First-principles data

When interstitial H (charge +1; 5.8 Å into the amorphous HfO2 from the interface; nearest its centre are H at 0.0 Å, O at 1.0 Å and O at 1.7 Å) in a stack of amorphous HfO$_{2}$ film on amorphous SiO$_{2}$ is calculated with PBEsol on HSE06 geometries (remark: atoms' shifts narrowly missed their lab check; one small model of the interface), the initial-state O 1s binding-energy shift caused by the defect (one atom 3.4 Å from the defect's centre, the lower in value of 2 sorts there) is -0.03 eV, the initial-state O 1s binding-energy shift caused by the defect (one atom 3.4 Å from the defect's centre, the higher in value of 2 sorts there) is 0.16 eV, the initial-state Hf 4f binding-energy shift caused by the defect (one atom 3.5 Å from the defect's centre) is 0.13 eV and the initial-state O 1s binding-energy shift caused by the defect (one atom 3.5 Å from the defect's centre) is 0.13 eV.